crystal, symmetry, system, method, remark, result
ordered Sr0.5Ca0.5Ga2, F-43m, "neutral Sr_{Ca}, periodic cell with 48 atoms", HSE06, doubtful, density of electronic states g(E) within roughly 0.4 eV on either side of the Fermi level 0.460 states/eV per atom
Zn3Se2S, I-4m2, -, PET-MAD-S 1.6 (machine-learned potential), -, average volume per atom 22 Å^3/atom
ZnPdMgBa, R3m, -, r2SCAN, -, density of electronic states g(E) within roughly 0.4 eV on either side of the Fermi level 0.535 states/eV per atom
AlPt3(311) surface, Pm-3m, 7.0-Å-thick slab, MEAM (force field), -, γ_surf 2.3 J/m2